Calculations on hexagonal Zr₃Ti₃GaBiSb in P-6, No. 174 with rSCAN yield a formation energy of -0.61 eV per atom.
With r²SCAN+SOC, we obtain for neutral Zn on the Ge site (Zn(Ge)) in orthorhombic barium zinc germanide Ba₄Zn₃Ge in Pmm2, No. 25 (cell size N_atoms = 32) a density of states within about 0.4 eV of the Fermi level of 0.829 states/eV per atom.
With HISS, we obtain for orthorhombic ordered Cd₀.₆Zn₀.₄S₀.₄Te₀.₆ in Imm2, No. 44 a calculated widest gap near the Fermi level of 1.916 eV and a calculated gap between filled and empty levels of 1.916 eV.
With r2SCAN meta-GGA, we obtain for monoclinic Hg₂B₂₃P₁₀As₁₀Sb₅ in C2, No. 5 (dopants on mutually distant sites) a lattice constant a of 10.73 Å, a lattice constant b of 24.73 Å, a lattice constant c of 7.605 Å and a shortest distance between the two Hg atoms of 4.830 Å.